When a neutral In vacancy (site 3 of 3) in In6P3As2Sb in P-4m2 (24-atom cell) is calculated with DFT (PBEsol) (remark: doubtful), the net spin magnetic moment per cell is 0.351 Bohr magnetons and the maximum local spin moment is 0.033 Bohr magnetons.
When a neutral Ga vacancy (site 1 of 2) in In3Ga2AlN6 in Cm (36-atom cell) is calculated with DFT (PBE), the net spin magnetic moment per cell is 2.965 Bohr magnetons and the maximum local spin moment is 0.450 Bohr magnetons.
We ran PBE+D3(BJ) on an As substitutional on Se (As_Se) (site 2 of 2) in Cd3S2Se in P3m1 (site fraction 1/6) (remark: doubtful: the moment doesn't fit the electron count, so bands are partly filled on this k-mesh) and found that its net spin magnetic moment per cell is 0.556 Bohr magnetons and its maximum local spin moment is 0.264 Bohr magnetons.
We ran r2SCAN meta-GGA on a Ge substitutional on In (Ge_In) in indium monophosphide (site fraction 1/27) (remark: doubtful) and found that its net spin magnetic moment per cell is 0.000 Bohr magnetons and its maximum local spin moment is 0.000 Bohr magnetons.
We ran r2SCAN meta-GGA on a neutral missing F atom (V_F) (3-fold site) in calcium difluoride in Pnma (24-atom simulation cell) and found that its net spin magnetic moment per cell is 1 Bohr magnetons and its maximum local spin moment is 0.034 Bohr magnetons.
When a neutral missing Li atom (V_Li) (next to 4 Li and 4 Sb) in cubic trilithium antimonide (32-atom simulation cell) is calculated with PW91 (remark: doubtful), the net spin magnetic moment per cell is 0.001 Bohr magnetons and the maximum local spin moment is 0.000 Bohr magnetons.
When a N substitutional on O (N_O) (4-fold site) in m-hafnium(IV) oxide (12.5% N substitution) is calculated with DFT-LDA, the net spin magnetic moment per cell is 1 Bohr magnetons and the maximum local spin moment is 0.578 Bohr magnetons.
When a neutral missing Ga atom (V_Ga) in InGaAl2O6 in R3 (40-atom simulation cell) is calculated with DFT (PBEsol), the net spin magnetic moment per cell is 2.999 Bohr magnetons and the maximum local spin moment is 0.338 Bohr magnetons.
We ran DFT (PBE) on a neutral missing Al atom (V_Al) in jadeite (NaAlSi2O6) (40-atom simulation cell) and found that its net spin magnetic moment per cell is 2.998 Bohr magnetons and its maximum local spin moment is 0.438 Bohr magnetons.
When a C substitutional on N (C_N) (next to 2 B) in a sheet of AlBN2 (site fraction 1/16) is calculated with DFT (PBE) (remark: doubtful), the net spin magnetic moment per cell is 1 Bohr magnetons.
We ran PBE+D4 on a neutral Na vacancy (site 2 of 2) in Na3LiAl4O8 in C2 (32-atom cell) and found that its net spin magnetic moment per cell is 1 Bohr magnetons and its maximum local spin moment is 0.122 Bohr magnetons.
We ran DFT-LDA on a Cd substitutional on Ga (Cd_Ga) in ordered Ga0.5Al1.5O3 in R3 (site fraction 1/4) and found that its net spin magnetic moment per cell is 1 Bohr magnetons and its maximum local spin moment is 0.126 Bohr magnetons.